Simulation summary

Task: estimate the r²SCAN result for Sn substituting for Bi in LaBiAl2O6 (space group R3) (1 in 4).
Answer: unit-cell parameter a 5.364 Å, cell parameter along the c axis 13.16 Å, average bond length at the dopant site (6 nearest neighbors) 2.311 Å and relative variation of the volume per atom -0.216 %

Task: estimate the r²SCAN result for $\mathrm{B_{Al}}$ (site 2 of 4) in ordered In$_{0.375}$Ga$_{0.125}$Al$_{0.5}$P (space group #156) (1 in 12).
Answer: unit-cell parameter a 3.943 Å, cell parameter along the c axis 26.08 Å, average bond length at the dopant site (4 nearest neighbors) 2.104 Å and relative variation of the volume per atom -1.940 %

Task: estimate the r²SCAN result for Ag4InBi (space group F-43m).
Answer: unit-cell parameter a 7.951 Å

Q: What does HSE06 give for $\mathrm{Cr_{Ta}}$ in β-TaNO (1 in 8)?
A: The unit-cell parameter a is 4.951 Å, the lattice parameter b is 4.992 Å, the cell parameter along the c axis is 5.125 Å, the average bond length at the dopant site (7 nearest neighbors) is 2.020 Å and the relative variation of the volume per atom is -1.899 %.